First-principles data

| crystal | symmetry | system | method | remark | result |
|---|---|---|---|---|---|
| bare α-quartz SiO2(0001) reconstructed into surface Si–O–Si bridges | - | etch step (*O)2SiF2 + HF(g) + NH3(g) → (*O)SiF3 + *OH + NH3(g) (HF breaking the Si-O back bond, with NH3 as the proton's relay; once the site has reacted with 2 HF), simulation box with 1.44 nm² in-plane area | rev-vdW-DF2//r²SCAN+rVV10 | not checked against measurements | coadsorption energy E_coads of both reactant molecules (negative = bound) -1.07 eV; reaction energy from separated reactants to separated products -0.32 eV; net energy change from separated reactants to separated products at the best site located -0.55 eV; energy of the adsorbed products relative to the separated reactants -1.12 eV |
| Si(100)-2×1 slab with one NH2 on every dimer atom on one side of the row and one H on every dimer atom on the other | - | reaction N-H* + SiH2(NEt2)2 → N-SiH2(NEt2)* + HNEt2 (first ligand exchange), simulation box cross-sectional area: 1.18 nm2 | RPBE//r²SCAN+rVV10 | r2SCAN+rVV10 missed its lab check on barriers; a higher saddle may lie on the way; crowded by its periodic images | forward barrier from the adsorbed state 1.36 eV; ETS relative to the separated reactants 1.73 eV; effective barrier with desorption included (largest climb from any state to a later one along the reaction path) 1.73 eV |
| AlN | - | defect pair of Hf incorporated on the Al sublattice and the H interstitial, charge -1, spin 1/2, about C1 symmetry, nucleus: N with 4 Al at 1.86 to 1.91 Å, 3.62 Å from the atom with the most spin | r²SCAN on HSE06 geometries | - | ¹⁴N quadrupole coupling constant e²qQ/h -0.20 MHz; Voronoi spin population of the atom 0.052 electrons |
| HCHO* → CH2* + O* on Cp-precovered Ir(111) (1.9 Cp/nm²) | - | slab area 1.61 × 10⁻¹⁴ cm² per cell | harmonic transition-state theory on RPBE//rev-vdW-DF2 | the layer has a lower arrangement that the search missed | log10(kf/s⁻¹) at 200 °C 3.3; log10(kf/s⁻¹) at 300 °C 5.0; log10(kf/s⁻¹) at 400 °C 6.3 |
| CCHCHCHO on Pt(111) | - | - | rev-vdW-DF2 | - | d_min(C–Pt), adsorbate C to surface Pt 1.97 Å; d_min(O–Pt), adsorbate O to surface Pt 2.17 Å; length of the longest C-C bond within the adsorbed species 1.50 Å; d_max(C-H) within the adsorbate 1.11 Å; r(C–O) within the adsorbate 1.28 Å |
| Ru | P63/mmc | Si-Cl pair (Si on Ru's site and Cl off-centre on a vacant Ru site), 96-site supercell, 3.61 Å apart, on lattice sites 3.79 Å apart, sharing 2 host neighbours, Cl beside 3 Ru | PBEsol on rescaled r²SCAN geometries | the same calculation in r2SCAN missed its lab check on indium's pairs in Cu and Ag; may include binding to the vacancy beside Cl; the interaction reaches far, so further shells and periodic images may matter | binding energy (positive for attraction) -0.077 eV |
| HfO2 | - | recoiling O atom, baddeleyite-type P2_1/c (a < b < c, β = 99°), 3-fold coordinated by Hf, 192 atoms, T = 0 K, PKA direction [1 -0.98 0.34], 17° from the direction toward a bonded neighbour, passing 0.6 Å from the Hf atom 2.0 Å ahead, one run at E_PKA = 42.8 eV | HSE06 on r²SCAN geometries | not checked against measurements | excess energy of the relaxed damaged cell over the undamaged cell 5.21 eV |
| a single Pd adatom at an A step (with a square microfacet) of Ni(111) | - | - | transition-state theory on r²SCAN+rVV10 with RPBE's prefactor | this method missed its lab check on barriers | jump rate per path over the step edge to the lower terrace at 25 °C 0.90 s⁻¹; jump rate per path over the step edge to the lower terrace at 100 °C 260 s⁻¹; jump rate per path over the step edge to the lower terrace at 250 °C 170000 s⁻¹; jump rate per path over the step edge to the lower terrace at 400 °C 6e+06 s⁻¹ |
| reactant complex of the gas-phase abstraction Ru(CH3)Cp(CO)2 + CH3 → Ru(CH2)Cp(CO)2 + CH4 | - | calculated as a doublet | PBE0-D3(BJ)//ωB97X-D3(BJ) | not checked against measurements | enthalpy relative to the separated reactants at 298 K -2.3 kJ mol⁻¹ |
| β-Si3N4(0001) with 6.0 NH2 and 6.0 NH per nm² | - | band of the Si-N stretch of NH2 bonded to Si (mixed with the motion of the slab's own bonds; 6 modes per cell) at the reacting site after the step N-H* + MoF6 → N-MoF5* + HF, 1.5 nm² cell | rev-vdW-DF2 | not checked against measurements; other bonds also changed, which the equation doesn't show; the product may have lower forms | IR intensity per cell with the field normal to the surface 69 km/mol |
| 4H-SiC | P63mc | F on C's site next to Ge on Si's site, 4H polytype, charge +1, on the C site with 4 Si at 1.89 Å and the Si site with 4 C at 1.89 to 1.90 Å | r²SCAN | such values missed their lab check | initial-state Si 2p BE shift vs. pristine bulk (one atom, 4.1 Å from defect center) 0.46 eV; initial-state Si 2p BE shift vs. pristine bulk (one atom, 4.8 Å from defect center) 0.53 eV |
| amorphous Ga-Zn oxide (Ga:Zn = 2:1) | - | O atom (bonded to 1 Ga and 3 Zn; 2.47 Å from the defect) at an O vacancy (charge 0; the missing O was bonded to 2 Ga and 1 Zn; nearest metals Zn at 1.6 Å, Ga at 1.7 Å, Ga at 2.4 Å, Ga at 3.1 Å and Ga at 3.2 Å) | HSE06 on r²SCAN geometries | such values missed their lab check; a learned potential made the glass | ¹⁷O NMR quadrupolar coupling parameter C_Q -3.28 MHz |